{"compound": "interstitial molecular O₂ in amorphous In-Ga-Zn-O with In:Ga:Zn of 2:1:3", "system": "void-edge site that at charge 0 holds triplet O₂ bound end-on to In, O–In = 2.63 Å, distal O not bonded to a metal", "method": "HSE06", "remark": "a learned potential made the glass; not checked against measurements, and a related check on crystals missed; one site in one model", "transition level (0/2-) below Ec [eV]": 0.68, "acceptor level (0/-) below Ec [eV]": 0.70, "double acceptor level (-/2-) below Ec [eV]": 0.67}
{"compound": "N on O's site in amorphous In-Ga-Zn oxide (In:Ga:Zn = 2:2:1)", "system": "at an O site originally bonded to Ga at 1.86 Å, In at 2.09 Å, In at 2.23 Å", "method": "HISS", "remark": "a learned potential made the glass; not checked against measurements, and a related check on crystals missed; a single hole may be bound too weakly; one site in one model", "acceptor level (0/-) below Ec [eV]": 0.93, "acceptor level (0/-) above Ev [eV]": 2.72}
{"compound": "+2 charged peroxide defect (self-trapped holes) in amorphous indium gallium zinc oxide (In:Ga:Zn = 4:2:3)", "system": "on atoms within a few Å of an O site at the VBM, initially bonded to Zn (1.93 Å), Zn (2.02 Å) and In (2.06 Å)", "method": "DD-PBE0", "remark": "a learned potential made the glass; not checked against measurements, and a related check on crystals missed; one site in one model", "transition level (2+/0) below Ec [eV]": 1.81, "transition level (2+/0) above Ev [eV]": 1.29}
{"compound": "N_O in amorphous In-Ga-Zn-O (In:Ga:Zn = 2:1:2)", "system": "O site, defect-free cell: d(O–Ga) = 1.94 Å, d(O–Zn) = 1.98, 1.99 Å, d(O–In) = 2.22 Å", "method": "r²SCAN", "remark": "a learned potential made the glass; not checked against measurements, and a related check on crystals missed; the RPA puts such levels lower in energy; one site in one model; includes a lasting rearrangement of the glass", "transition level (+/-) below Ec [eV]": 0.49}
{"compound": "one N atom replacing one O atom in amorphous In-Ga oxide (In:Ga atomic ratio 1:1)", "system": "in place of an O atom that had two Ga neighbors at 1.90 and 1.92 Å and one In neighbor at 2.24 Å", "method": "HSE06 (relaxed in HSE06)", "remark": "a learned potential made the glass; not checked against measurements, and a related check on crystals missed; one site in one model; may include the glass's own relaxation", "acceptor level (0/-) below Ec [eV]": 0.95, "acceptor level (0/-) above Ev [eV]": 1.71}
{"compound": "O_i defect in amorphous In-Zn oxide, cation ratio In:Zn = 1:2", "system": "at a site where it rests at charge 0 as a peroxide ion, with O bonded to Zn at 1.97 Å, In at 2.09 Å, and O bonded to Zn at 2.06 Å, Zn at 2.12 Å, Zn at 2.18 Å", "method": "HSE06", "remark": "a learned potential made the glass; not checked against measurements, and a related check on crystals missed; a single hole may be bound too weakly; one site in one model; a lower form of another sort isn't counted", "acceptor level (0/-) below Ec [eV]": 0.13, "double acceptor level (-/2-) below Ec [eV]": 0.71, "acceptor level (0/-) above Ev [eV]": 1.89, "double acceptor level (-/2-) above Ev [eV]": 1.30}
{"compound": "H interstitial in amorphous InGaZnO₄ (cooling rate 3 K/ps)", "system": "independent structural model 6 with 168 atoms", "method": "r²SCAN", "remark": "a learned potential made the glass; not checked against measurements; the RPA puts such levels lower in energy", "Ec − E(+1/-1) between the ground-state sites of the two charge states (q = -1: hydride only) [eV]": -1.18}
{"compound": "one N atom replacing one O atom in amorphous Ga-Zn oxide (Ga:Zn atomic ratio 2:1)", "system": "on a host O site, original nearest neighbours Ga (1.85 Å), Ga (1.92 Å), Zn (2.20 Å) and Zn (2.24 Å)", "method": "HISS", "remark": "a learned potential made the glass; not checked against measurements, and a related check on crystals missed; a single hole may be bound too weakly; one site in one model; may include the glass's own relaxation", "donor level (+/0) below Ec [eV]": 2.14, "acceptor level (0/-) below Ec [eV]": 1.64, "donor level (+/0) above Ev [eV]": 2.10, "acceptor level (0/-) above Ev [eV]": 2.60}
{"compound": "Ge on N's site in free-standing monolayer h-BN", "method": "r2SCAN+rVV10+SOC", "remark": "the conduction band edge is a weakly bound state; such values missed their lab check", "donor level (+/0) below Ec [eV]": 4.98, "acceptor level (0/-) below Ec [eV]": 2.47}
{"compound": "F_O in amorphous In-Ga-Zn-O (In:Ga:Zn = 3:1:1)", "system": "in place of an O atom that had two Ga neighbors at 1.85 and 1.95 Å and one In neighbor at 2.16 Å", "method": "HSE06 (relaxed in HSE06)", "remark": "a learned potential made the glass; not checked against measurements; one site in one model", "transition level (+/-) below Ec [eV]": -1.52}
{"compound": "F on O's site in amorphous In-Zn oxide (In:Zn = 2:1)", "system": "at an O site originally bonded to In at 2.13 Å, In at 2.17 Å, In at 2.18 Å, In at 2.24 Å", "method": "HSE06", "remark": "a learned potential made the glass; not checked against measurements; one site in one model; in a larger cell the conduction band may take its electrons; includes a lasting rearrangement of the glass", "transition level (+/-) below Ec [eV]": -1.52}
{"compound": "interstitial O₂ in amorphous Ga-Zn-O (Ga:Zn = 1:2)", "system": "site by a void, relaxed structure for q = 0: triplet O₂, zero metal coordination on each O", "method": "HISS", "remark": "a learned potential made the glass; not checked against measurements, and a related check on crystals missed; one site in one model", "transition level (0/2-) below Ec [eV]": 1.06}
{"compound": "peroxide O-O dimer (self-trapped holes, defect charge +2) in amorphous In-Zn-O (5:1 In:Zn)", "system": "on atoms within a few Å of an O site at the top of the valence band, originally bonded to Zn at 1.97 Å, Zn at 1.99 Å, In at 2.11 Å, In at 2.28 Å", "method": "DD-PBE0", "remark": "a learned potential made the glass; not checked against measurements, and a related check on crystals missed; one site in one model", "transition level (2+/0) below Ec [eV]": 1.22, "transition level (2+/0) above Ev [eV]": 1.16}
{"compound": "interstitial O in amorphous In-Ga-Zn oxide (In:Ga:Zn = 4:1:1)", "system": "at a site where it rests at charge 0 as a peroxide ion, with O bonded to In at 2.22 Å, In at 2.30 Å, In at 2.30 Å, and O bonded to In at 2.16 Å, In at 2.17 Å", "method": "HSE06", "remark": "a learned potential made the glass; not checked against measurements, and a related check on crystals missed; the RPA puts such levels lower in energy; one site in one model; includes a lasting rearrangement of the glass", "transition level (0/2-) below Ec [eV]": 0.57}
{"compound": "N on O's site in amorphous In-Ga-Zn oxide (In:Ga:Zn = 2:1:1)", "system": "at an O site originally bonded to Ga at 1.83 Å, Ga at 1.84 Å, Zn at 2.03 Å", "method": "HSE06 (relaxed in HSE06)", "remark": "a learned potential made the glass; not checked against measurements, and a related check on crystals missed; the RPA puts such levels lower in energy; one site in one model", "transition level (+/-) below Ec [eV]": 0.81}
{"compound": "one N atom replacing one O atom in amorphous In-Ga oxide (In:Ga atomic ratio 1:2)", "system": "threefold O site in the pristine host, with Ga at 1.83 Å and In at 2.06 and 2.15 Å", "method": "HISS", "remark": "a learned potential made the glass; not checked against measurements, and a related check on crystals missed; a single hole may be bound too weakly; one site in one model", "donor level (+/0) below Ec [eV]": 0.98, "acceptor level (0/-) below Ec [eV]": 1.78, "donor level (+/0) above Ev [eV]": 2.89, "acceptor level (0/-) above Ev [eV]": 2.09}
{"compound": "N_O in amorphous In-Ga-Zn-O (In:Ga:Zn = 1:2:1)", "system": "O site, first coordination shell in the undefected structure: 3 Ga at 1.88, 1.93, 1.98 Å", "method": "DD-PBE0", "remark": "a learned potential made the glass; not checked against measurements, and a related check on crystals missed; one site in one model; includes a lasting rearrangement of the glass", "transition level (+/-) below Ec [eV]": 1.41, "transition level (+/-) above Ev [eV]": 2.33}
{"compound": "two H at a single O vacancy site in amorphous In Ga Zn oxide with In, Ga and Zn in the atomic ratio 3:2:1", "system": "site-averaged", "method": "DD-PBE0", "remark": "a learned potential made the glass; not checked against measurements", "transition level (2+/0) below Ec [eV]": -0.38, "(+2/0) charge transition level below the conduction band minimum, after any downhill hop in each charge state [eV]": -0.32}
{"compound": "O_i defect in amorphous Ga-Zn oxide, cation ratio Ga:Zn = 1:1", "system": "at a site where it rests at charge 0 as a peroxide ion, with O bonded to Zn at 2.02 Å, Ga at 2.04 Å, Zn at 2.25 Å, and O bonded to Zn at 1.99 Å, Zn at 2.02 Å", "method": "DD-PBE0", "remark": "a learned potential made the glass; not checked against measurements, and a related check on crystals missed; a single hole may be bound too weakly; one site in one model", "acceptor level (0/-) below Ec [eV]": 1.55, "double acceptor level (-/2-) below Ec [eV]": 2.48, "acceptor level (0/-) above Ev [eV]": 2.89, "double acceptor level (-/2-) above Ev [eV]": 1.96}
{"compound": "N on O's site in amorphous Ga-Zn oxide (Ga:Zn = 1:5)", "system": "at an O site originally bonded to Ga at 1.80 Å, Zn at 1.89 Å, Zn at 1.98 Å", "method": "HISS", "remark": "a learned potential made the glass; not checked against measurements, and a related check on crystals missed; a single hole may be bound too weakly; one site in one model", "donor level (+/0) below Ec [eV]": 2.03, "acceptor level (0/-) below Ec [eV]": 0.28, "donor level (+/0) above Ev [eV]": 1.36, "acceptor level (0/-) above Ev [eV]": 3.10}
{"compound": "amorphous In₂O₃ with one O atom replaced by F", "system": "site: O, original coordination: 4 In (2.17, 2.18, 2.29, 2.37 Å)", "method": "HSE06 (relaxed in HSE06)", "remark": "a learned potential made the glass; not checked against measurements; one site in one model", "transition level (+/-) below Ec [eV]": -1.48}
{"compound": "tetragonal BaTiO₃", "space_group": "P4mm", "system": "substitutional rhodium on the titanium site", "method": "HSE06", "remark": "the perfect host is probably unstable at 0 K; less sure for a partly filled d or f shell; the host's gap is unsure", "double donor level (2+/+) below Ec [eV]": 2.91, "double acceptor level (-/2-) above Ev [eV]": 2.70, "double acceptor level (-/2-) below Ec [eV]": 0.66}
{"compound": "Cl on O's site in amorphous In-Ga oxide (In:Ga = 1:5)", "system": "at an O site originally bonded to Ga at 1.85 Å, Ga at 1.86 Å, In at 2.18 Å", "method": "r²SCAN", "remark": "a learned potential made the glass; not checked against measurements; one site in one model; includes a lasting rearrangement of the glass", "transition level (+/-) below Ec [eV]": -0.79}
{"compound": "an interstitial O2 molecule in amorphous In-Ga-Zn oxide (In:Ga:Zn = 1:1:2)", "system": "at a site beside a void where it rests at charge 0 as a triplet O2 molecule, with O bonded to no metal, and O bonded to no metal", "method": "HSE06", "remark": "a learned potential made the glass; not checked against measurements, and a related check on crystals missed; one site in one model", "transition level (0/2-) below Ec [eV]": 0.32, "acceptor level (0/-) below Ec [eV]": 0.57, "double acceptor level (-/2-) below Ec [eV]": 0.07}